First-principles data

Formula & Symmetry & Functional & Interband ε2 (0.5 eV) & Interband ε2 (0.75 eV) & Interband ε2 (1 eV) & Interband ε2 (1.25 eV) & Interband ε2 (1.5 eV) & Interband ε2 (2 eV) \\
\hline
orthorhombic AlAu$_5$Pd$_6$ & Cmmm & DFT (r2SCAN) & 34 & 31 & 30 & 28 & 25 & 17 \\